First-principles data

r2SCAN+U gives FeMnLiF6 (P321, #150) a magnetic moment on the manganese atom of 4.21 μ_B.
r2SCAN+rVV10 gives C28H26FeN4O18 (P-1, #2) a magnetic moment on the iron atom of 3.78 μ_B.
r2SCAN+U gives CrGaCuO4 (P4_122, #91) a magnetic moment on the copper atom of -0.69 μ_B and a magnetic moment on the chromium atom of 2.41 μ_B.
r2SCAN+rVV10 predicts that CeLaH2I4 (P-6m2, #187) has a magnetic moment on the cerium atom of 0.95 μ_B.
r2SCAN+U predicts that K2TlCeCl6 (P21/c) has a magnetic moment on the cerium atom of 0.99 μ_B.
r2SCAN+U predicts that PdCu2AgF8 (C2/m, #12) has a magnetic moment on the silver atom of 0.49 μ_B, a magnetic moment on the copper atom of -0.76 μ_B and a magnetic moment on the palladium atom of 1.30 μ_B.
r²SCAN gives ZnCuNa2F6 (P2_1/c, #14) a magnetic moment on the copper atom of 0.78 μ_B.
r²SCAN predicts that V2Nb3Ge3 (P6_3/mcm, #193) has a magnetic moment on the niobium atom of 0.09 μ_B.
r2SCAN+U gives PuMn2O6 (Pnnm, #58) a magnetic moment on the manganese atom of 3.37 μ_B and a magnetic moment on the plutonium atom of 2.04 μ_B.
r²SCAN gives Fe2CrV5 (I4/mmm, #139) a magnetic moment on the chromium atom of 1.60 μ_B and a magnetic moment on the iron atom of 2.18 μ_B.
r²SCAN gives AgLa2 (I4/mmm, #139) a magnetic moment on the lanthanum atom of 0.30 μ_B.
r2SCAN+U gives PuInCs2Cl6 (P2_1/c, #14) a magnetic moment on the plutonium atom of 4.72 μ_B.